Computed values

Q: What does RPBE at r²SCAN's lattice give for the aluminum-oxygen pair (Al_Y–O_i) in cubic Y2O3 (defect charge -2, C1 point symmetry)?
A: The average distance between the defect Al atom and 3 neighboring O atoms is 1.792 Å and the shortest O–Al bond length at the defect is 1.766 Å.

Q: What does DFT-r2SCAN give for the aluminum-aluminum pair (Al_Si–Al_Si) in HfSiO4 (I41/amd) (defect charge 0, C1 point symmetry)?
A: The average distance between the defect Al atom and 3 neighboring O atoms is 1.704 Å, the length of the defect's O-O bond is 1.486 Å and the total magnetic moment (spin contribution) is 0 μB.